Calculations on Mo substituting for Mn in MnGa2 (P4/mmm) (25% Mo) with r2SCAN yield an average DOS within approximately ±0.4 eV of the Fermi level of 0.396 states/eV per atom, an electron spin polarization in an energy window around E<sub>F</sub> of -23.43 %, a net spin magnetisation per cell of 8.654 μB and a largest single-site spin moment (m<sub>max</sub>) of 3.418 μB.

Calculations on a carbon substitutional on phosphorus (C<sub>P</sub>) (site 1 of 3) in In<sub>7</sub>N<sub>3</sub>P<sub>3</sub>As (Cm, no. 8) (substituted fraction x = 1/6) with HSE06 (remark: doubtful: it includes the strain energy of another functional's geometry) yield a ΔE<sub>sub</sub> of 3.38 eV.

With HSE06, we obtain for Ba<sub>4</sub>Na<sub>4</sub>SeS<sub>3</sub>F<sub>4</sub> (I4mm, no. 107) a formation enthalpy of -2.50 eV per atom.

Calculations on neutral interstitial oxygen (O<sub>i</sub>) in Mg<sub>4</sub>TiSiO<sub>8</sub> (C2/m, no. 12) (supercell size: 28 atoms) with HSE06 yield a calculated largest E<sub>g</sub> near the Fermi energy of 4.819 eV and a calculated energy of the lowest unoccupied state relative to the highest occupied state of 4.819 eV.

Calculations on the (10-11) surface of Li2NbF6 (P-31m) (12.5 Å film) with PBEsol yield a calculated electronic band gap of 0.00 eV.

With PBEsol, we obtain for a neutral nickel-on-gallium antisite (Ni<sub>Ga</sub>) in La<sub>2</sub>Ni<sub>2</sub>Ga (Cmmm, no. 65) (30-atom cell, μ<sub>i</sub> = μ<sub>i</sub>(pure element)) an E<sub>form</sub> of 1.18 eV.

Calculations on the (100) surface of Ru5Ir4 (I4/mmm) (12.1 Å film) with HSE06 yield a vacuum work function of 4.40 eV.

Calculations on Ba<sub>2</sub>Nb<sub>2</sub>O<sub>7</sub> (C2/m, no. 12) with r²SCAN+rVV10 yield an average volume per atom of 20.0 A^3/atom.

With PBEsol, we obtain for RbNaHg2Br6 (R-3) (remark: without LO-TO splitting) a highest-frequency Γ mode without LO–TO splitting of 158 cm^-1.

Calculations on a bismuth substitutional on palladium (Bi<sub>Pd</sub>) in B2 PdAl (substituted fraction x = 1/16) with LDA (remark: doubtful: it includes the strain energy of another functional's geometry) yield a ΔE<sub>sub</sub> of 4.23 eV.

With PBEsol+U, we obtain for a neutral ruthenium-site vacancy (V<sub>Ru</sub>) in Ba<sub>2</sub>TiRuO<sub>6</sub> (Fm-3m, no. 225) (supercell size: 40 atoms) (remark: doubtful: the average over energy may be far from the value at the Fermi level itself, and can even change the other way) an average DOS within approximately ±0.4 eV of the Fermi level of 0.512 states/eV per atom.

Calculations on TiP<sub>2</sub>O<sub>6</sub>F<sub>2</sub> (P-3, no. 147) with SevenNet-l3i5+D3(BJ) (machine-learned potential) yield an average volume per atom of 13.3 A^3/atom.